DFT results

formula, symmetry, case, theory, remark, calculated bandgap [eV], observed
Tl2MgZnH6, Fm-3m, -, GW (G0W0 from PBE), -, 1.74, -
Al6 Ta1 Ti2, C222, -, WC, -, 0.00, -
Cd3 Se1 Te2, I4̄m2, ε_biax = +1.6% in the (001) plane, PBE0@PBE, "doubtful: the k-mesh, or the interpolation on it, may be too coarse", 1.89, -
Ge2 Si2 Ti3 V1, Pm, ε_biax = -1.2% in the (010) plane, LAK, -, 0.00, -
Ag1 Au3 O2, R3̄m, ε_biax = -1.5% in the (0001) plane, revPBE, -, 0.82, -
B1 GaN, -, -0.8% strain applied along the [111] axis, HSE06@PBE, -, 1.44, unstrained GaN (adamantine): band gap = 3.4 eV (300 K)
ScGeSbSe4, Cmme, -, hybrid DFT (HSE06), -, 0.17, -
ScNbZr2F6, Amm2, -, r2SCAN+rVV10, -, 0.00, -
o-HfO₂, Pca2₁, -, HSE06@PBE, -, 6.28, "HfO2 (monoclinic, P21/c): band gap = 5.7 eV"
Hf1 O6 Pb2 Zr1, P4mm, "(110) biaxial strain, ε_∥ = +1.6%, ε_⊥ = 0", DFT (r2SCAN), -, 2.60, -
AlRe3, R-3m, -, TPSS, -, 0.00, -
Se1 Te1 Zn2, P6̄m2, lattice parameters set to Mn₂SeTe values, DFT (PBE), -, 0.00, "unstrained ZnSe0.5Te0.5 (alloy, F-43m): band gap = 2.12 eV"
Al1 As3 In3 Sb1, Pmm2, -, hybrid DFT (HSE06), -, 0.80, -
Ge1 O4 Sn1, Cmmm, -, PBE0, -, 3.56, -
Br3 Cu1 P1 Rb4, P6̄m2, -, hybrid DFT (HSE06), -, 0.00, -
O4 Sc1 Ta1, C2/m, -, DFT (PBE), -, 3.62, -